First-principles data

| crystal | space group | case | functional | result |
|---|---|---|---|---|
| CsCl-type RhIn(111) surface | - | In-terminated, with Rh beneath and, on the other side, Rh-terminated, with In beneath | r2SCAN meta-GGA | mean specific surface energy 1.54 J/m2; azimuthally averaged mean surface stress (tensile > 0) 2.3 N/m |
| uranium cobalt boride UCo₄B | #191 | (101̄0)-oriented surface, CoB-terminated, with 4 Co beneath and, on the other side, U₂Co₂-terminated, with CoB beneath | r2SCAN meta-GGA | mean specific surface energy 2.25 J/m2; azimuthally averaged mean surface stress (tensile > 0) 1.6 N/m |
| samarium cobalt boride Sm₂Co₇B₃ | #191 | (101̄1)-oriented surface, Sm-terminated, with CoB and 3 Co beneath and, on the other side, CoB-terminated, with 3 Co beneath | r2SCAN meta-GGA | mean specific surface energy 2.28 J/m2; azimuthally averaged mean surface stress (tensile > 0) 1.4 N/m |
| Mg3PdAu2Ga3 | P-62m | (11-20) surface, ending in 2 Ga over PdAu2 and, on the other side, ending in Ga over 2 Mg | r2SCAN meta-GGA | mean specific surface energy 1.10 J/m2; azimuthally averaged mean surface stress (tensile > 0) 0.5 N/m |
| scandium telluride Sc₈Te₃ | #12 | (001)-oriented surface, terminated by 2 Sc, with Te beneath and, on the other side, Te-terminated, with Sc and ScTe beneath | r2SCAN meta-GGA | mean specific surface energy 0.94 J/m2; azimuthally averaged mean surface stress (tensile > 0) 0.3 N/m |
| scandium tin boride Sc₃SnB | #221 | (111)-oriented surface, B-terminated, with Sc₃Sn beneath and, on the other side, Sc₃Sn-terminated, with B beneath | r2SCAN meta-GGA | mean specific surface energy 1.96 J/m2; azimuthally averaged mean surface stress (tensile > 0) 0.9 N/m |
| barium strontium tin oxide Ba₂SrSnO | #74 | (101)-oriented surface, terminated by a half layer of Sr, with Ba₂O₂ beneath and, on the other side, terminated by a half layer of Sr, with Ba₂Sn₂ beneath | r2SCAN+rVV10 | mean specific surface energy 0.82 J/m2; azimuthally averaged mean surface stress (tensile > 0) 0.5 N/m |
| KYb(BH₄)₄(110) surface | #15 | terminated by a half layer of K, with 4 H beneath | r2SCAN meta-GGA | mean specific surface energy 0.11 J/m2; E − E_VBM of occupied surface states 0.13 eV; azimuthally averaged mean surface stress (tensile > 0) -0.2 N/m |
| barium hafnium tin oxide Ba₂HfSnO₆ | #225 | (100)-oriented surface, HfSnO₄-terminated, with Ba₂O₂ beneath and, on the other side, Ba₂O₂-terminated, with HfSnO₄ beneath | r2SCAN meta-GGA | mean specific surface energy 1.23 J/m2; E − E_VBM of occupied surface states 0.59 eV; energy of the lowest unoccupied surface state below the CBM 1.66 eV; azimuthally averaged mean surface stress (tensile > 0) 2.4 N/m |
| Y3Ni2In3 | P-62m | (11-21) surface, ending in half a plane of In over Y and, on the other side, ending in half a plane of In over 2 Ni | r2SCAN meta-GGA | mean specific surface energy 1.14 J/m2; azimuthally averaged mean surface stress (tensile > 0) 0.6 N/m |
| SrCa3Te4 | Cmmm | (010) surface, ending in SrCaTe2 over Ca2Te2 and, on the other side, ending in Ca2Te2 over SrCaTe2 | r2SCAN+rVV10 | mean specific surface energy 0.45 J/m2; azimuthally averaged mean surface stress (tensile > 0) 0.7 N/m |
| BaAgSn₃ intermetallic | #107 | (001)-oriented surface, Ba-terminated, with Sn beneath and, on the other side, Ag-terminated, with 2 Sn beneath | r2SCAN meta-GGA | mean specific surface energy 0.62 J/m2; azimuthally averaged mean surface stress (tensile > 0) 0.0 N/m |